We ran r2SCAN meta-GGA on a regular Ge-Ge bond with an added O atom near the GeO2/Ge(001) interface (1.1 Å into the Ge from interface 1) (remark: one site in one model; one charge is only metastable; the same calculation in HSE06 missed its lab check) and found that its 0/-2 trap level above the germanium valence band edge is 0.99 eV.